Formula  Space group  System  Method  Remark  Result  observed
cubic Rb$_{2}$KCrF$_{6}$ (rubidium potassium chromium fluoride)  Fm$\bar{3}$m  (1 1 0) face, 12.7 Å thick film  PBE  -  IP 4.0 eV  -
Rh2NdSi2  I4/mmm, no. 139  neutral Nd antisite on the Rh site, simulation box of 25 atoms  PBEsol  -  avg. 1NN radial relaxation around the defect (+ outward, − inward) 0.292 angstrom; maximum displacement of a host atom from its unrelaxed position 0.298 angstrom  -
(1 1 0)-oriented orthorhombic Pd-Pb compound PdPb$_{4}$ surface  Ccce  11.8 Å thick film  PBEsol  doubtful  average DOS within approximately ±0.2 eV of the Fermi level 0.451 states/eV per atom  -
tetragonal Zr-Ag-Sn compound Zr$_{3}$Ag$_{3}$Sn$_{2}$  P4mm  -  PET-OMat-S (machine-learned potential)  -  ΔH$_{f}$ -0.2 eV per atom  -
Si2N2O  Cmc21  (110) surface, 14.0 Å film  LDA  -  theoretical energy gap 3.7 eV  -
ordered MoS$_{1.5}$Se$_{0.5}$  -  freestanding sheet  WC  -  theoretical energy gap 1.8 eV  -
monoclinic yttrium tantalate  P2$_{1}$  neutral Ta$_{Y}$, 24-atom supercell, elemental reference states  PET-OMat-S (machine-learned potential)  -  energy of formation 4.4 eV  -
(1 0 0)-oriented t-zirconia surface  -  9.1 Å thick film  r2SCAN  -  E$_{vac}$ − E$_{CBM}$ 2.0 eV  ZrO2 (phase not stated): electron affinity 2.4 eV